Computed values

the gas-phase dissociative ionization e⁻ + Zr(NMe2)2(OH)2 → Zr(NMe2)(OH)2 + NMe2⁺ (rearranged) + 2 e⁻ by B2GP-PLYP-D3(BJ)//ωB97X-D3(BJ) (remark: not checked against measurements) => thermodynamic threshold energy at 0 K 9.48 eV
gas-phase dissociative electron attachment e⁻ + VCl3(NHMe) → VCl2(NHMe) + Cl⁻ by CCSD(T)//ωB97X-D3(BJ) (remark: not checked against measurements; some of this molecule's thresholds have a large triples correction) => thermodynamic threshold energy at 0 K 0.08 eV
gas-phase ion-pair formation e⁻ + CoCp(PMe3) → CoCp⁻ + PMe3⁺ + e⁻ by r2SCAN-D4//ωB97X-D3(BJ) (remark: not checked against measurements; a structure keeps a stray imaginary mode) => thermodynamic threshold energy at 0 K 8.82 eV
gas-phase ion-pair formation e⁻ + SiH2(SMe) → SiH2⁻ + SMe⁺ (rearranged) + e⁻ by ωB97M-V//ωB97X-D3(BJ) (remark: not checked against measurements) => thermodynamic threshold energy at 0 K 9.49 eV
gas-phase dissociative ionization e⁻ + MnCp(CO)(N2) → MnCp(N2)⁺ + CO + 2 e⁻ by PBE0-D3(BJ)//ωB97X-D3(BJ) (remark: not checked against measurements; a ground state's spin is unsure) => thermodynamic threshold energy at 0 K 6.86 eV
gas-phase dissociative electron attachment e⁻ + Mg(SiMe3)Cl → MgCl + SiMe3⁻ by ωB97M-V//ωB97X-D3(BJ) (remark: not checked against measurements) => thermodynamic threshold energy at 0 K 1.61 eV
the gas-phase dissociative electron attachment e⁻ + Zr(OMe)4(SMe2) → Zr(OMe)3(SMe2)⁻ (as loosely held pieces) + OCH3 by B2GP-PLYP-D3(BJ)//ωB97X-D3(BJ) (remark: not checked against measurements) => thermodynamic threshold energy at 0 K 4.79 eV
gas-phase dissociative ionization e⁻ + Ge(OEt)2 → Ge(OEt)⁺ + OEt + 2 e⁻ by CCSD(T)//ωB97X-D3(BJ) (remark: not checked against measurements; a structure keeps a stray imaginary mode) => thermodynamic threshold energy at 0 K 10.41 eV
the gas-phase ion-pair formation e⁻ + TeCl(NiPr2) → Te(NiPr2)⁺ + Cl⁻ + e⁻ by ωB97M-V//ωB97X-D3(BJ) (remark: not checked against measurements; a ground state's spin is unsure; spin-contaminated) => thermodynamic threshold energy at 0 K 6.33 eV
gas-phase dissociative electron attachment e⁻ + Pt(MeCp)Me2(NH2) → PtMe2(NH2) + MeCp⁻ by ωB97M-V//ωB97X-D3(BJ) (remark: not checked against measurements) => thermodynamic threshold energy at 0 K 0.97 eV
electron-induced cleavage of a free ZrCl4(PH3) molecule into neutral ZrCl4, the PH3⁺ fragment ion and 2 outgoing electrons by CCSD(T)//ωB97X-D3(BJ) (remark: not checked against measurements) => thermodynamic threshold energy at 0 K 10.21 eV
gas-phase dissociative ionization e⁻ + Y(OMe)3 → Y(OMe)2⁺ + OCH3 + 2 e⁻ by CCSD(T)//ωB97X-D3(BJ) (remark: not checked against measurements) => thermodynamic threshold energy at 0 K 10.31 eV